With Boltzmann equation in r²SCAN, we obtain for hexagonal Ba3MoN3 in P63/m, #176 a ratio of coherence conductivity κ_c to total lattice thermal conductivity κ_L at 300 K (BTE with the r2SCAN functional) of 5.03 % and a r2SCAN BTE mode-averaged phonon linewidth normalized by frequency at 300 K of 3.49 %.
With Boltzmann equation in r²SCAN+rVV10, we obtain for orthorhombic AgInTeSe in I212121, #24 a ratio of coherence conductivity κ_c to total lattice thermal conductivity κ_L at 300 K (BTE with the r2SCAN functional) of 15.25 %, a κ_lat anisotropy (most conductive over least conductive direction) at T = 300 K in r2SCAN with a dispersion correction of 1.21, a vdW-corrected r2SCAN phonon thermal conductivity κ_ph in the direction of poorest heat conduction at 300 K of 0.63 W/mK, an average frequency-normalised phonon broadening at 300 K from r2SCAN including dispersion interactions of 6.6 % and an orientation-averaged phonon thermal conductivity at 300 K from r²SCAN Boltzmann transport calculations of 0.69 W/mK.
With Boltzmann equation in r²SCAN, we obtain for orthorhombic Cu2SiTe2Se in Cmc21, #36 a ratio of coherence conductivity κ_c to total lattice thermal conductivity κ_L at 300 K (BTE with the r2SCAN functional) of 1.92 %, a κ_L anisotropy (max/min) at 300 K from the r²SCAN phonon BTE of 1.06, a smallest principal value of the lattice thermal conductivity tensor at 300 K from the Boltzmann transport equation with r²SCAN of 4.84 W/mK, a r2SCAN BTE mode-averaged phonon linewidth normalized by frequency at 300 K of 1.50 % and a r²SCAN-calculated mean κ_ph at 300 K of 4.96 W/mK.
Calculations on monoclinic YSbS3 in P21/m, #11 with Boltzmann equation in r²SCAN+D4 yield a ratio of coherence conductivity κ_c to total lattice thermal conductivity κ_L at 300 K (BTE with the r2SCAN functional) of 6.81 %, an orientation-averaged phonon thermal conductivity at 300 K from r²SCAN Boltzmann transport calculations of 2.72 W/mK and an average frequency-normalised phonon broadening at 300 K from r2SCAN including dispersion interactions of 2.5 %.